Calculated properties

Calculations on Th2NAsO in Cm with HSE yield an average volume per atom of 19.8 Å³/atom. With r²SCAN, we obtain for MgCd3STe3 in R3m, rhombohedral an average volume per atom of 32.3 Å³/atom. Calculations on Na2AgTlF6 in R3, rhombohedral with PET-OMat-S (machine-learned potential) yield an average volume per atom of 16.0 Å³/atom. With GGA-PBEsol, we obtain for SrNiGe2 in Cmcm an average volume per atom of 19.3 Å³/atom. With r²SCAN, we obtain for Nb2Mo2AgCu3 in P4mm, tetragonal (+0.8% (001) biaxial strain) an average volume per atom of 15.4 Å³/atom. Calculations on La2Pd4Pt2Al in C2/m with GGA-PBEsol yield an average volume per atom of 18.5 Å³/atom. Calculations on Sc3ZnC in Cmcm, orthorhombic with r²SCAN yield an average volume per atom of 18.0 Å³/atom. With N12, we obtain for Mg5NiIn in P4/mmm (+1.5% biaxial strain in the (001) plane) an average volume per atom of 20.2 Å³/atom.